At the DFT (r2SCAN) level, O vacancy in the vicinity of the a-SiO2/a-Y2O3 interface (mixed Si/Y coordination (2 Si, 1 Y), 0.2 Å inside a-SiO2 from interface 1) (remark: one site in one model; shallow levels aren't counted) shows a stable charge state q at EF = EV (amorphous Y2O3) of 2 e and a stable defect charge for the Fermi level at the bottom of the conduction band of amorphous Y2O3 of 0.00 e.